Computed values

[OFR2] TaAlSe2S2 (space group P-1, triclinic) (remark: doubtful: it includes the strain energy of another functional's geometry): energy of mixing from AlTaS4 and AlTaSe4 in the P2/m structure = 5.212 meV/atom